DFT results

| Compound | Case | Method | Remark | Vertical -1-to-0 level measured from the valence band maximum of 4H-SiC [eV] | Relaxation energy after the vertical transition from charge -1 to 0 [eV] | Mass-weighted structural difference between the equilibrium geometries in charge states 0 and -1 [amu^½ Å] |
|---|---|---|---|---|---|---|
| interstitial H near the SiO$_{2}$/4H-SiC interfaces on both polar faces (model 3) | 1.7 Å into the 4H-SiC from interface 1, the Si face, (0001), of 4H-SiC against SiO2, bonded to 1 C at charge +1, bonded to 3 Si at charge -1 | HSE06 hybrid DFT | one site in one model; a metastable level; this method missed its lab check; includes rebonding | 0.38 | 1.07 | 5.9 |